Within r2SCAN+rVV10, Sr2PdIn (R3m, rhombohedral) is found to have an occupation n_4d per Pd atom of 9.5, a normalized first moment of the occupied Pd 4d projected density of states about E_F of -2.89 eV, an occupation n_5s per In atom of 1.5, a normalized first moment of the occupied In 5s projected density of states about E_F of -5.53 eV, an occupation n_5p per In atom of 2.7 and a normalized first moment of the occupied In 5p projected density of states about E_F of -1.78 eV.
MgSb2F8 (C2/m, monoclinic) was studied in r2SCAN+rVV10, where its occupation n_5s per Sb atom equals 1.7, its occupied Sb 5s band center relative to the valence band maximum equals -5.32 eV, its occupation n_5p per Sb atom equals 1.1, its occupied Sb 5p band center relative to the valence band maximum equals -4.45 eV, its occupation n_2p per F atom equals 5.7 and its occupied F 2p band center relative to the valence band maximum equals -3.78 eV.
NaMgInCl6 (P-31c) was studied in r2SCAN+rVV10, where its occupation n_5s per In atom equals 0.8, its occupied In 5s band center relative to the valence band maximum equals -5.92 eV, its occupation n_5p per In atom equals 1.4, its occupation n_3p per Cl atom equals 5.6 and its occupied Cl 3p band center relative to the valence band maximum equals -1.28 eV.
Within r2SCAN+rVV10, Cs3MoSe3 (C2/m, monoclinic) is found to have an occupation n_5p per Cs atom of 6.0, an occupied Cs 5p band center relative to the valence band maximum of -8.99 eV, an occupation n_4d per Mo atom of 5.0, an occupied Mo 4d band center relative to the valence band maximum of -2.38 eV, an occupation n_4p per Se atom of 5.0 and an occupied Se 4p band center relative to the valence band maximum of -2.18 eV.
Within r2SCAN+rVV10, C8H8N2Se (P2_1/c, monoclinic) is found to have an occupation n_4p per Se atom of 4.4 and an occupied Se 4p band center relative to the valence band maximum of -1.13 eV.
Within r2SCAN+rVV10, C10H12CoN2O8P2 (P-1, triclinic) is found to have an occupation n_2p per C atom of 2.6, an occupied C 2p band center relative to the valence band maximum of -5.52 eV, an occupation n_3p per P atom of 1.1, an occupied P 3p band center relative to the valence band maximum of -7.03 eV, an occupation n_2p per O atom of 5.0 and an occupied O 2p band center relative to the valence band maximum of -4.72 eV.
Within r2SCAN+rVV10, Ba2Pt (R-3m, rhombohedral) is found to have an occupation n_5p per Ba atom of 6.0, a normalized first moment of the occupied Ba 5p projected density of states about E_F of -14.14 eV, an occupation n_5d per Pt atom of 9.5 and a normalized first moment of the occupied Pt 5d projected density of states about E_F of -2.98 eV.
Bi2ZnTiO6 (P4mm, tetragonal) was studied in r2SCAN+rVV10, where its occupation n_3d per Ti atom equals 2.0, its occupied Ti 3d band center relative to the valence band maximum equals -4.67 eV, its occupation n_2p per O atom equals 5.0 and its occupied O 2p band center relative to the valence band maximum equals -3.71 eV.
Ni2CoSbO6 (P1) was studied in r2SCAN+U, where its occupation n_3d per Ni atom equals 8.2, its occupied Ni 3d band center relative to the valence band maximum equals -2.56 eV, its occupation n_3d per Co atom equals 6.8, its occupied Co 3d band center relative to the valence band maximum equals -5.07 eV, its occupation n_5s per Sb atom equals 0.7 and its occupied Sb 5s band center relative to the valence band maximum equals -8.50 eV.
Within r2SCAN+rVV10, Ni2PtTe6 (C2/m, monoclinic) is found to have an occupation n_3d per Ni atom of 8.8, a normalized first moment of the occupied Ni 3d projected density of states about E_F of -2.57 eV, an occupation n_5d per Pt atom of 8.8, a normalized first moment of the occupied Pt 5d projected density of states about E_F of -4.26 eV, an occupation n_5s per Te atom of 1.9 and a normalized first moment of the occupied Te 5s projected density of states about E_F of -11.86 eV.
Within r²SCAN, ZrMn6GaSn5 (P-6m2) is found to have an occupation n_4d per Zr atom of 3.2, a normalized first moment of the occupied Zr 4d projected density of states about E_F of -1.86 eV, an occupation n_3d per Mn atom of 5.7, a normalized first moment of the occupied Mn 3d projected density of states about E_F of -2.73 eV, an occupation n_4s per Ga atom of 1.3 and a normalized first moment of the occupied Ga 4s projected density of states about E_F of -6.75 eV.
Within r2SCAN+U, Mn4Ta2O9 (Cc, monoclinic) is found to have an occupation n_3d per Mn atom of 5.2, an occupied Mn 3d band center relative to the valence band maximum of -2.40 eV, an occupation n_5d per Ta atom of 2.4, an occupied Ta 5d band center relative to the valence band maximum of -5.16 eV, an occupation n_2p per O atom of 5.1 and an occupied O 2p band center relative to the valence band maximum of -3.85 eV.
NdHg2 (P6/mmm) was studied in r²SCAN, where its occupation n_5d per Nd atom equals 2.6, its normalized first moment of the occupied Nd 5d projected density of states about E_F equals -2.09 eV, its occupation n_5d per Hg atom equals 9.9 and its normalized first moment of the occupied Hg 5d projected density of states about E_F equals -7.76 eV.
Within r²SCAN, TmPdZn (Pnma, orthorhombic) is found to have an occupation n_5d per Tm atom of 2.2, a normalized first moment of the occupied Tm 5d projected density of states about E_F of -2.53 eV, an occupation n_4d per Pd atom of 9.4, a normalized first moment of the occupied Pd 4d projected density of states about E_F of -3.67 eV, an occupation n_3d per Zn atom of 10 and a normalized first moment of the occupied Zn 3d projected density of states about E_F of -7.36 eV.
Sr2Cu3GaAl4 (P-4m2, tetragonal) was studied in r²SCAN, where its occupation n_3d per Cu atom equals 9.7, its normalized first moment of the occupied Cu 3d projected density of states about E_F equals -3.29 eV, its occupation n_4s per Ga atom equals 1.1, its normalized first moment of the occupied Ga 4s projected density of states about E_F equals -6.77 eV, its occupation n_4p per Ga atom equals 2.6 and its normalized first moment of the occupied Ga 4p projected density of states about E_F equals -3.04 eV.
Within r²SCAN, KB6 (Pm-3m, cubic) is found to have an occupation n_3p per K atom of 6.0, a normalized first moment of the occupied K 3p projected density of states about E_F of -12.37 eV, an occupation n_2p per B atom of 2.4 and a normalized first moment of the occupied B 2p projected density of states about E_F of -3.26 eV.